DFT results

One impact of a neutral 6.8 eV Xe atom on clean (111)-oriented platinum surface (approach at 45° from perpendicular, extrapolated incoming path passing two first-layer Pt atoms at 1.34 and 1.03 Å, target temperature 0 K) was studied in r2SCAN molecular dynamics (remark: one trajectory, not a mean), where its maximum xenon penetration past the outermost surface atom (negative if short of it) equals -1.74 angstrom, its minimum over time of the distance from the projectile to the nearest Pt atom equals 2.24 angstrom and its max. recoil energy (target Pt atoms) equals 1.23 eV.